Simulation summary

Task: estimate the r2SCAN+U+rVV10 shifted to the HSE06 gap result for NaCrGe2Cl8 [P-1].
Answer: refractive index at 589 nm (at 39° from c) 2.01, refractive index at 589 nm (at 25° from b) 2.09 and refractive index at 589 nm (at 38° from a) 2.19

Q: What does r2SCAN meta-GGA give for Sc8C3ON3 [R-3m]?
A: The plasma frequency is 2.60 eV, the rms Fermi velocity is 2.70 ×10⁵ m/s, the resistivity times mean free path is 23.8 ×10⁻¹⁶ Ω m², the lowest plasma frequency is 2.24 eV, the highest plasma frequency is 2.76 eV and the resistivity times mean free path along best axis is 22.3 ×10⁻¹⁶ Ω m².

Q: What does r2SCAN meta-GGA give for Mg2HfAl5 [I4/mmm, #139]?
A: The electrons per atom (filled shells, Hf 5d) is 3.5, the band centre from the Fermi level (filled shells, Hf 5d) is -2.58 eV, the electrons per atom (filled shells, Al 3p) is 2.4 and the band centre from the Fermi level (filled shells, Al 3p) is -3.58 eV.

Task: estimate the r2SCAN meta-GGA result for AuInS2 [P2/c, #13].
Answer: band centre from the valence band top (filled shells, S 3p) -3.10 eV

Q: What does r2SCAN meta-GGA give for Sr2ZnMoO6 [P21/c, #14]?
A: The gap slope with pressure is -14.2 meV/GPa, the calculated gap slope with log volume is 2.11 eV, the calculated least direct gap slope with log volume is 1.87 eV and the hydrostatic bulk modulus is 149 GPa.

Q: What does r2SCAN meta-GGA give for MgAg4Ga3 [C2/m, #12]?
A: The formation energy is 0.0 eV per atom.

Q: What does r2SCAN meta-GGA give for V6PdSn [Pm-3]?
A: The electrons per atom (filled shells, V 3d) is 4.0, the band centre from the Fermi level (filled shells, V 3d) is -1.52 eV, the electrons per atom (filled shells, Pd 4d) is 9.1, the band centre from the Fermi level (filled shells, Pd 4d) is -4.08 eV, the electrons per atom (filled shells, Sn 5s) is 1.3 and the band centre from the Fermi level (filled shells, Sn 5s) is -8.80 eV.

Task: estimate the r2SCAN meta-GGA result for Ti6GaP2 [P-62m].
Answer: resistivity times mean free path along worst axis 47.8 ×10⁻¹⁶ Ω m²

Task: estimate the r2SCAN meta-GGA result for CrTiVS4 [Cm, #8].
Answer: nearest neighbours (Cr–S) 2.38 Å, nearest neighbours (Ti–S) 2.40 Å and nearest neighbours (V–S) 2.43 Å

Q: What does r2SCAN meta-GGA give for ordered Hf1.5Zr2.5N [Ibam, #72]?
A: The shear modulus is 49.5 GPa, the Young's modulus is 132 GPa, the Poisson ratio is 0.33, the density is 9.02 g/cm³, the hydrostatic bulk modulus is 129 GPa and the universal anisotropy index is 2.3.

Q: What does r2SCAN+rVV10 give for C6H7IO3 [P21]?
A: The electron density of states mass is 4.3 m_e, the effective density of conduction states at 300 K is 2.3e+20 per cm³, the distance to the next conduction band is 0.00 eV, the hole mass is 2.6 m_e, the hole density of states mass is 3.3 m_e and the effective density of valence states at 300 K is 1.5e+20 per cm³.

Task: estimate the r2SCAN meta-GGA result for Ba3ZnSi2 [P21/c, #14].
Answer: nearest neighbours (Zn–Si) 2.29 Å, nearest neighbours (Ba–Si) 3.27 Å and nearest neighbours (Ba–Zn) 3.42 Å